Task: estimate the r2SCAN+rVV10 result for scandium telluride (ScTe2) (Immm, No. 71) (remark: metallic, and in good metals electrons carry most of the heat).
Answer: electronic thermal conductivity by Wiedemann Franz at 300 K (r2SCAN) 18 W/(m K), bulk over shear modulus 1.94, longitudinal sound speed 3.89 km/s, transverse sound speed 2.15 km/s, mean sound speed 2.40 km/s, Debye temperature 238 K and minimum lattice thermal conductivity 0.51 W/(m K)

Task: estimate the r²SCAN result for scandium indium sulfide (Sc4InS2) (Cmcm, No. 63) (remark: metallic, and in good metals electrons carry most of the heat).
Answer: electronic thermal conductivity by Wiedemann Franz at 300 K 12 W/(m K), bulk over shear modulus 1.82, longitudinal sound speed 6.01 km/s, transverse sound speed 3.38 km/s, mean sound speed 3.77 km/s, Debye temperature 409 K and minimum lattice thermal conductivity 0.95 W/(m K)

Q: What does r²SCAN give for Zr4GaC2S (P-6m2) (remark: metallic, and in good metals electrons carry most of the heat)?
A: The electronic thermal conductivity by Wiedemann Franz at 300 K is 28 W/(m K), the bulk over shear modulus is 1.39, the longitudinal sound speed is 6.86 km/s, the transverse sound speed is 4.16 km/s, the mean sound speed is 4.60 km/s, the Debye temperature is 540 K and the minimum lattice thermal conductivity is 1.3 W/(m K).

Q: What does r²SCAN give for ZrCuSiAs (P4/nmm) (remark: metallic, and in good metals electrons carry most of the heat)?
A: The electronic thermal conductivity by Wiedemann Franz at 300 K is 42 W/(m K), the bulk over shear modulus is 1.61, the longitudinal sound speed is 6.06 km/s, the transverse sound speed is 3.53 km/s, the mean sound speed is 3.92 km/s, the Debye temperature is 462 K and the minimum lattice thermal conductivity is 1.1 W/(m K).

Q: What does r²SCAN give for NiAu3 (P4/mmm) (remark: metallic, and in good metals electrons carry most of the heat)?
A: The electronic thermal conductivity by Wiedemann Franz at 300 K is 210 W/(m K), the bulk over shear modulus is 4.92, the longitudinal sound speed is 3.46 km/s, the transverse sound speed is 1.39 km/s, the mean sound speed is 1.57 km/s, the Debye temperature is 187 K and the minimum lattice thermal conductivity is 0.55 W/(m K).

Q: What does r2SCAN+rVV10 give for antiperovskite La3InN (remark: metallic, and in good metals electrons carry most of the heat)?
A: The electronic thermal conductivity by Wiedemann Franz at 300 K (r2SCAN) is 18 W/(m K), the bulk over shear modulus is 1.53, the longitudinal sound speed is 4.45 km/s, the transverse sound speed is 2.63 km/s, the mean sound speed is 2.91 km/s, the Debye temperature is 290 K and the minimum lattice thermal conductivity is 0.60 W/(m K).

Q: What does r²SCAN give for lanthanum palladium platinum phosphide (La2PdPtP2) (P-6m2, No. 187) (remark: metallic, and in good metals electrons carry most of the heat)?
A: The electronic thermal conductivity by Wiedemann Franz at 300 K is 15 W/(m K), the bulk over shear modulus is 2.39, the longitudinal sound speed is 4.63 km/s, the transverse sound speed is 2.40 km/s, the mean sound speed is 2.69 km/s, the Debye temperature is 289 K and the minimum lattice thermal conductivity is 0.69 W/(m K).

Task: estimate the r²SCAN result for the Ni-Pt-Zn compound Ni3Pt4Zn (I4/mmm, No. 139) (remark: metallic, and in good metals electrons carry most of the heat).
Answer: electronic thermal conductivity by Wiedemann Franz at 300 K (PBEsol) 56 W/(m K), bulk over shear modulus 2.52, longitudinal sound speed 4.60 km/s, transverse sound speed 2.34 km/s, mean sound speed 2.62 km/s, Debye temperature 329 K and minimum lattice thermal conductivity 0.92 W/(m K)

Task: estimate the r²SCAN result for molybdenum cobalt phosphide (MoCoP) (P-62m, No. 189) (remark: metallic, and in good metals electrons carry most of the heat).
Answer: electronic thermal conductivity by Wiedemann Franz at 300 K (PBEsol) 12 W/(m K), bulk over shear modulus 1.90, longitudinal sound speed 7.28 km/s, transverse sound speed 4.05 km/s, mean sound speed 4.51 km/s, Debye temperature 587 K and minimum lattice thermal conductivity 1.6 W/(m K)

Q: What does r²SCAN give for scandium iridium boride (ScIr3B) (Pm-3m, No. 221) (remark: metallic, and in good metals electrons carry most of the heat)?
A: The electronic thermal conductivity by Wiedemann Franz at 300 K is 26 W/(m K), the bulk over shear modulus is 1.96, the longitudinal sound speed is 5.36 km/s, the transverse sound speed is 2.95 km/s, the mean sound speed is 3.29 km/s, the Debye temperature is 407 K and the minimum lattice thermal conductivity is 1.1 W/(m K).

Q: What does r²SCAN give for palladium gold arsenide (Pd5AuAs) (P4/mmm, No. 123) (remark: metallic, and in good metals electrons carry most of the heat)?
A: The electronic thermal conductivity by Wiedemann Franz at 300 K is 86 W/(m K), the bulk over shear modulus is 3.46, the longitudinal sound speed is 4.38 km/s, the transverse sound speed is 2.00 km/s, the mean sound speed is 2.25 km/s, the Debye temperature is 266 K and the minimum lattice thermal conductivity is 0.73 W/(m K).

Q: What does r²SCAN give for Ti3NbC4 (Cmmm) (remark: metallic, and in good metals electrons carry most of the heat)?
A: The electronic thermal conductivity by Wiedemann Franz at 300 K is 46 W/(m K), the bulk over shear modulus is 1.33, the longitudinal sound speed is 9.89 km/s, the transverse sound speed is 6.06 km/s, the mean sound speed is 6.69 km/s, the Debye temperature is 912 K and the minimum lattice thermal conductivity is 2.6 W/(m K).

Q: What does r²SCAN give for niobium nickel phosphide (NbNiP2) (Pnma, No. 62) (remark: metallic, and in good metals electrons carry most of the heat)?
A: The electronic thermal conductivity by Wiedemann Franz at 300 K is 19 W/(m K), the bulk over shear modulus is 1.73, the longitudinal sound speed is 7.10 km/s, the transverse sound speed is 4.05 km/s, the mean sound speed is 4.50 km/s, the Debye temperature is 560 K and the minimum lattice thermal conductivity is 1.5 W/(m K).

Task: estimate the r²SCAN result for the Y-Ni-In compound YNiIn2 (Cmcm, No. 63) (remark: metallic, and in good metals electrons carry most of the heat).
Answer: electronic thermal conductivity by Wiedemann Franz at 300 K 32 W/(m K), bulk over shear modulus 1.92, longitudinal sound speed 4.46 km/s, transverse sound speed 2.47 km/s, mean sound speed 2.75 km/s, Debye temperature 299 K and minimum lattice thermal conductivity 0.70 W/(m K)

Q: What does r²SCAN give for PrNi2 (Fd-3m) (remark: metallic, and in good metals electrons carry most of the heat)?
A: The electronic thermal conductivity by Wiedemann Franz at 300 K is 32 W/(m K), the bulk over shear modulus is 3.07, the longitudinal sound speed is 4.35 km/s, the transverse sound speed is 2.07 km/s, the mean sound speed is 2.33 km/s, the Debye temperature is 274 K and the minimum lattice thermal conductivity is 0.74 W/(m K).

Q: What does r²SCAN give for Sc2SiSe (P4/mmm, No. 123) (remark: metallic, and in good metals electrons carry most of the heat)?
A: The electronic thermal conductivity by Wiedemann Franz at 300 K is 38 W/(m K), the bulk over shear modulus is 1.70, the longitudinal sound speed is 6.17 km/s, the transverse sound speed is 3.54 km/s, the mean sound speed is 3.94 km/s, the Debye temperature is 429 K and the minimum lattice thermal conductivity is 0.99 W/(m K).